Simulation summary

We ran r²SCAN on BaZn3In2O7 (P6_3mc) (remark: has imaginary modes; without LO-TO splitting) and found that its top optical phonon is 646 cm⁻¹.
We ran r²SCAN on ScZr3Sb2 (I4mm) (remark: without LO-TO splitting) and found that its top optical phonon is 247 cm⁻¹.
When BaAu2Sn2 (P4/nmm) is calculated with r²SCAN (remark: has imaginary modes; without LO-TO splitting), the top optical phonon is 147 cm⁻¹.
We ran PBEsol+U on double perovskite La2NiRuO6 (remark: without LO-TO splitting) and found that its top optical phonon is 669 cm⁻¹.